* Ti₄MnSe₈ (space group R3̄m): PET-OMat-S (machine-learned potential) atomic volume 22 Å³ per atom
* Zr₃CoBi (space group P2₁/m): PET-OMat-S (machine-learned potential) lowest q = 0 optical phonon frequency ν_opt (minus sign if imaginary) 56.42 1/cm
* Al₅GaN₅As (space group P1), ε_biax = +1.2% in the (001) plane: r2SCAN meta-GGA theoretical electronic band gap 1.3 eV
* Cd₂BiCl (space group R3m): r2SCAN meta-GGA density of states within about 0.2 eV of the Fermi energy 0.177 states/eV per atom, ⟨vF⟩ 3.663 10⁵ m/s
* La₂P (space group I4/mmm), ε_biax = -0.75% in the (001) plane: r2SCAN meta-GGA strain perpendicular to the (001) plane 0.471 %
* K₂TlBr₃ (space group Immm): RS-DDH theoretical smallest valence-to-conduction band gap at the same k-point 5.567 eV
* Cu₂SnSeS₂ (space group Cc): PET-OMAD-S (machine-learned potential) (remark: without LO-TO splitting) highest Γ-point phonon frequency 328 1/cm
* TiMoInC (space group P6₃mc): SevenNet-0 (machine-learned potential) (remark: without LO-TO splitting) highest Γ-point phonon frequency 496 1/cm